Simulation summary

At the r²SCAN+rVV10//rev-vdW-DF2 level, *MoOCl$_4$ → *MoCl$_4$ + *O on Mo(321) predosed with hydrogen to 10.8 atoms nm⁻² (periodic surface cell of 1.11 square nanometres) (remark: the same calculation in rev-vdW-DF2 missed its lab check on clean surfaces' barriers; the barrier may be too high, as the path starts above the reactants' lowest state; the layer rearranges into a higher form than its reference, and a lower one may exist; the clean surface's value is doubtful; further bonds break past the saddle) shows an energy of the transition state less that on the clean surface, both relative to the gas of 1.86 eV.